Simulation summary

PBEsol run on Ruddlesden-Popper-type Ba2HfO4, (001) epitaxial film at a biaxial misfit strain of +2%, P42/ncm phase (remark: not checked against measurements; functionals give different space groups) finished: lowest zone-center optical phonon (28-atom cell, no LO-TO splitting) = 40 cm-1, highest zone-center optical phonon (28-atom cell, no LO-TO splitting) = 734 cm-1
PBEsol run on periodic (001) heterostructure of rutile-structured TiO2 and GeO2, layers alternately 2 and 1 cation planes thick, unstressed cell, SG P21/c (remark: not checked against measurements) finished: lowest zone-center optical phonon (36-atom cell, no LO-TO splitting) = 59 cm-1, highest zone-center optical phonon (36-atom cell, no LO-TO splitting) = 793 cm-1
PBEsol run on anatase TiO2 with 2 Zn for Ti and 2 O vacancies in 8 formula units, lowest arrangement found, stress-free, space group P21 (remark: not checked against measurements; the anatase cell is probably only metastable; the anatase cell is partly reconstructed) finished: lowest zone-center optical phonon (22-atom cell, no LO-TO splitting) = 66 cm-1, highest zone-center optical phonon (22-atom cell, no LO-TO splitting) = 913 cm-1
PBEsol run on anatase polymorph of GeO2, SG I41/amd, σ_ij = 0 (remark: not checked against measurements) finished: lowest zone-center optical phonon (24-atom cell, no LO-TO splitting) = 94 cm-1, highest zone-center optical phonon (24-atom cell, no LO-TO splitting) = 794 cm-1